{"compound": "amorphous SiOCN with 11% H (modelled as Si40O40N18C10H14)", "system": "reaction Si-C + H2O → Si-OH + H-C of one molecule with one Si-C bond, at one 1.88 Å bond picked as typical, with the attacked Si bonded to 2 O, 1 N and 1 C, and the leaving C to 2 H and 2 Si at angles of 106°, 106° and 129° to the bond, with the molecule beside it, before it reacts", "method": "r²SCAN+rVV10", "remark": "the glass is a bond-switching model", "net Bader charge of the silicon atom under attack [e]": 3.11, "q_Bader(leaving C) [e]": -1.48, "partial charge (Bader) on the molecule's O [e]": -1.26, "q_Bader(transferred H) [e]": 0.64}
{"compound": "silicon-rich hydrogenated amorphous silicon nitride (SiN:H) with 13% H (modelled as Si52N56H16)", "system": "reaction Si-Si + H2O → Si-OH + H-Si of one molecule with one Si-Si bond, at one 2.5 Å bond picked as typical, with the attacked Si bonded to 3 N and 1 Si, and the leaving Si to 3 N and 1 Si at angles of 81°, 109° and 133° to the bond, at the transition state", "method": "r²SCAN+rVV10", "remark": "the glass is a bond-switching model; the attacked bond doesn't fully break", "net Bader charge of the silicon atom under attack [e]": 2.74, "q_Bader(leaving Si) [e]": 2.33, "partial charge (Bader) on the molecule's O [e]": -1.37, "q_Bader(transferred H) [e]": 0.11}
{"compound": "organosilica glass (SiCOH) with Si:CH3 = 3:2 (model composition Si27C18O45H54)", "system": "reaction Si-O + HF → Si-F + H-O of one molecule with one Si-O bond, precursor state, intact molecule beside a representative 1.61 Å bond in a 145° Si–O–Si bridge, target Si bound to 4 O, departing O to 2 Si", "method": "r²SCAN+rVV10", "remark": "the glass is a bond-switching model", "net Bader charge of the silicon atom under attack [e]": 3.28, "q_Bader(leaving O) [e]": -1.64, "partial charge (Bader) on the molecule's F [e]": -0.80, "q_Bader(transferred H) [e]": 0.76}
{"compound": "hydrogenated a-SiCN containing 39 atom % H (Si36N22C28H54 supercell)", "system": "reaction Si-H + NH3 → Si-NH2 + H2 of one molecule with one Si-H bond, at one 1.49 Å bond picked as typical, with the attacked Si bonded to 1 H and 3 C, and the leaving H to 1 Si, at the transition state", "method": "r²SCAN+rVV10", "remark": "the glass is a bond-switching model", "net Bader charge of the silicon atom under attack [e]": 2.78, "q_Bader(leaving H) [e]": -0.57, "partial charge (Bader) on the molecule's N [e]": -1.48, "q_Bader(transferred H) [e]": 0.44}
{"compound": "fluorinated silicate glass (SiOF) containing 7 at.% F (Si36F8O68 cell)", "system": "reaction Si-O + HCl → Si-Cl + H-O of one molecule with one Si-O bond, at one 1.59 Å bond picked as typical, with the attacked Si bonded to 1 F and 3 O, and the leaving O to 2 Si at an angle of 153° to the bond, before the molecule comes", "method": "r²SCAN+rVV10", "remark": "the glass is a bond-switching model", "net Bader charge of the silicon atom under attack [e]": 3.28, "q_Bader(leaving O) [e]": -1.64}
{"compound": "organosilicate glass (SiCOH) with CH2 as a quarter of its bridges (modelled as Si32C16O48H32)", "system": "reaction Si-C + NH3 → Si-NH2 + H-C of one molecule with one Si-C bond, at one 1.87 Å bond picked as typical, with the attacked Si bonded to 2 O and 2 C, and the leaving C to 2 H and 2 Si at angles of 109°, 110° and 111° to the bond, with the molecule beside it, before it reacts", "method": "r²SCAN+rVV10", "remark": "the glass is a bond-switching model", "net Bader charge of the silicon atom under attack [e]": 3.04, "q_Bader(leaving C) [e]": -1.44, "partial charge (Bader) on the molecule's N [e]": -1.19, "q_Bader(transferred H) [e]": 0.41}
{"compound": "a-SiC:H with 42 at.% H (modeled as Si40C44H60)", "system": "reaction Si-Si + NH3 → Si-NH2 + H-Si of one molecule with one Si-Si bond, at one 2.21 Å bond picked as typical, with the attacked Si bonded to 1 H, 2 C and 1 Si, and the leaving Si to 3 C and 1 Si at angles of 88°, 100° and 115° to the bond, at the transition state", "method": "r²SCAN+rVV10", "remark": "the glass is a bond-switching model; other bonds change too; the attacked bond doesn't fully break", "net Bader charge of the silicon atom under attack [e]": 2.55, "q_Bader(leaving Si) [e]": 2.30, "partial charge (Bader) on the molecule's N [e]": -1.42, "q_Bader(transferred H) [e]": -0.39}
{"compound": "organosilicate glass (SiCOH) with one methyl group to each Si (modelled as Si22C22O33H66)", "system": "reaction Si-CH3 + H2 → Si-H + CH4 of one molecule with one Si-CH3 bond, at one 1.84 Å bond picked as typical, with the attacked Si bonded to 3 O and 1 C, and the leaving C to 3 H and 1 Si at angles of 111°, 111° and 111° to the bond, at the transition state", "method": "r²SCAN+rVV10", "remark": "the glass is a bond-switching model; other bonds change too", "net Bader charge of the silicon atom under attack [e]": 3.20, "q_Bader(leaving C) [e]": -0.46, "atoms-in-molecules (AIM) net charge of the molecule's attacking hydrogen [e]": -0.51, "q_Bader(transferred H) [e]": 0.10}
{"compound": "amorphous silicon oxycarbide with 9% C and no H (modelled as Si42C10O64)", "system": "reaction Si-O + H2 → Si-H + H-O of one molecule with one Si-O bond, at one 1.68 Å bond picked for a low product, with the attacked Si bonded to 3 O and 1 C, and the leaving O to 2 Si at an angle of 125° to the bond, before the molecule comes", "method": "r²SCAN+rVV10", "remark": "the glass is a bond-switching model", "net Bader charge of the silicon atom under attack [e]": 3.14, "q_Bader(leaving O) [e]": -1.61}
{"compound": "hydrogenated a-SiCN containing 21 atom % H (Si46N32C26H28 supercell)", "system": "reaction Si-N + H2O → Si-OH + H-N of one molecule with one Si-N bond, at one 1.79 Å bond picked as typical, with the attacked Si bonded to 3 N and 1 C, and the leaving N to 3 Si at angles of 116° and 120° to the bond, in the product", "method": "r²SCAN+rVV10", "remark": "the glass is a bond-switching model; the attacked bond doesn't fully break", "net Bader charge of the silicon atom under attack [e]": 3.02, "q_Bader(leaving N) [e]": -2.04, "partial charge (Bader) on the molecule's O [e]": -1.42, "q_Bader(transferred H) [e]": 0.46}
{"compound": "amorphous SiO2 (OH/Si = 1/6, modeled as Si36O75H6)", "system": "reaction Si-OH + NH3 → Si-NH2 + H2O of one molecule with one Si-OH bond, at one 1.61 Å bond picked as typical, with the attacked Si bonded to 4 O, and the leaving O to 1 H and 1 Si at an angle of 125° to the bond, in the product", "method": "r²SCAN+rVV10", "remark": "the glass is a bond-switching model", "net Bader charge of the silicon atom under attack [e]": 3.24, "partial charge (Bader) on the molecule's N [e]": -1.65}
{"compound": "H12Si108 model of a-Si:H with 10% H", "system": "reaction Si-Si + H2 → Si-H + H-Si of one molecule with one Si-Si bond, at one 2.37 Å bond picked for a low transition state, with the attacked Si bonded to 4 Si, and the leaving Si to 4 Si at angles of 84°, 121° and 131° to the bond, in the product", "method": "r²SCAN+rVV10", "remark": "a learned potential made the glass", "net Bader charge of the silicon atom under attack [e]": 0.66, "q_Bader(leaving Si) [e]": 0.54, "atoms-in-molecules (AIM) net charge of the molecule's attacking hydrogen [e]": -0.63, "q_Bader(transferred H) [e]": -0.65}
{"compound": "Si2N2O in the amorphous state", "system": "reaction Si-N + H2O → Si-OH + H-N of one molecule with one Si-N bond, before exposure to the molecule, at a single typical 1.75 Å bond, target Si 4-fold coordinated by N, leaving N 3-fold by Si at 109° and 121° to the bond", "method": "r²SCAN+rVV10", "remark": "a learned potential made the glass", "net Bader charge of the silicon atom under attack [e]": 3.07, "q_Bader(leaving N) [e]": -2.27}
{"compound": "a-SiO2 (normal density, bond-switching model)", "system": "reaction Si-O + NH3 → Si-NH2 + H-O of one molecule with one Si-O bond, state: before adding the molecule, site: one bond picked for low ETS, r = 1.63 Å, attacked Si coordination: 4 O, leaving O coordination: 2 Si at 133° to the bond", "method": "r²SCAN+rVV10", "remark": "the glass is a bond-switching model", "net Bader charge of the silicon atom under attack [e]": 3.26, "q_Bader(leaving O) [e]": -1.63}
{"compound": "SiN:H (amorphous, H content 20 at.%, model Si44N62H26)", "system": "reaction Si-H + CH3OH → Si-OCH3 + H2 of one molecule with one Si-H bond, at one 1.47 Å bond picked as typical, with the attacked Si bonded to H at 1.47, N at 1.69, N at 1.70 and N at 1.71 Å, and the leaving H to 1 Si, with the molecule beside it, before it reacts", "method": "r²SCAN+rVV10", "remark": "the glass is a bond-switching model", "net Bader charge of the silicon atom under attack [e]": 3.02, "q_Bader(leaving H) [e]": -0.68, "partial charge (Bader) on the molecule's O [e]": -1.19, "q_Bader(transferred H) [e]": 0.61}
{"compound": "carbon-doped oxide (SiCOH) with one CH3 for every three Si (amorphous Si30C10O55H30 model)", "system": "reaction Si-O + H2O → Si-OH + H-O of one molecule with one Si-O bond, local environment of one typical 1.62 Å bond before the molecule approaches: 4 O around the attacked Si, 2 Si around the departing O, with a 132° bond angle at the latter", "method": "r²SCAN+rVV10", "remark": "the glass is a bond-switching model", "net Bader charge of the silicon atom under attack [e]": 3.27, "q_Bader(leaving O) [e]": -1.63}